Simulation summary

HSE06 hybrid DFT predicts that Pb2Ge3HgTe6 (space group C2/m) (remark: doubtful: it includes the strain energy of another functional's geometry) has a ΔE_f of -0.2 eV per atom.
DFT (PBEsol) gives AgF₂H (space group R3̄m) (remark: without LO-TO splitting) a highest phonon wavenumber at q = 0 (without LO–TO splitting) of 1578 cm⁻¹.
r²SCAN+D3(BJ) gives FeCl₂F₆ (space group R3̄) a spin polarization near E_F of 99.99 % and a maximum spin magnetic moment on a single atom of 2.493 μ_B.
HSE06 hybrid DFT predicts that CoIr₄Zn (space group P4/mmm) has a net magnetic moment μ of 0.2 Bohr magnetons per atom.